Calculated properties

transition-state theory on ωB97M-V//r2SCAN+rVV10 gives the reaction O-H* + MoO2Cl2 → O-MoO2Cl* + HCl at a full inhibitor layer of pyridine (bound by pyridine → pyridine*; 2.1 per nm²), less one molecule per cell, on amorphous SiO₂ with 4.1 OH/nm² (at a gas pressure of 10 Pa, in a 1.45 nm² simulation cell) (remark: not checked against measurements; one patch of a glass that a learned potential made; the slab has a lower form; with estimated vibrations) a lg(r_net / s⁻¹) per site, competing pathways excluded, T = 250 °C of 0.2, a lg(r_net / s⁻¹) per site, competing pathways excluded, T = 400 °C of 0.1 and a lg(r_net / s⁻¹) per site, competing pathways excluded, T = 550 °C of 0.1.

transition-state theory on HSE06-D3(BJ)//r2SCAN+rVV10 gives the reaction N-H* + Ru(EtCp)2 → N-Ru(EtCp)* + EtCpH (Ru(EtCp)2 = bis(ethylcyclopentadienyl)ruthenium) at a full inhibitor layer of 2,2,6,6-tetramethyl-3,5-heptanedione (enol) (bound by Hthd + NH2* → C11H19O2* + NH3; 1.7 per nm²) on amorphous Si3N4 with 4.3 NH2 and 4.3 NH per nm² (1.16 nm² cell, gas at 10 Pa) (remark: not checked against measurements; from a constrained structure, not a true saddle; its edge-sharing tetrahedra may be unusually reactive; one patch of a glass that a learned potential made; the final products' energy is unknown; the slab has a lower form; with estimated vibrations) a lg(r_net / s⁻¹) per site, competing pathways excluded, T = 150 °C of -94.9, a lg(r_net / s⁻¹) per site, competing pathways excluded, T = 250 °C of -77.1 and a lg(r_net / s⁻¹) per site, competing pathways excluded, T = 350 °C of -64.9.

transition-state theory on r2SCAN+rVV10 gives the reaction CH3O3S* → CH3O2S* + O* at a full inhibitor layer of methanesulfonic acid (bound by MeSO3H → CH3SO3* + ½ H2; 5.7 per nm²) on bare ruthenium(0001) (1.57 nm² supercell) (remark: this method missed its lab check on layers' densities and losses; faster ways of decomposing weren't searched; the product can fall back, so it assumes a further step that takes 1 s; the products may lie far above their lowest places; with estimated vibrations) a lg(r_net / s⁻¹) per site, competing pathways excluded, T = 150 °C of -19.5, a lg(r_net / s⁻¹) per site, competing pathways excluded, T = 250 °C of -15.8, a lg(r_net / s⁻¹) per site, competing pathways excluded, T = 350 °C of -13.2 and a lg(r_net / s⁻¹) per site, competing pathways excluded, T = 450 °C of -11.4.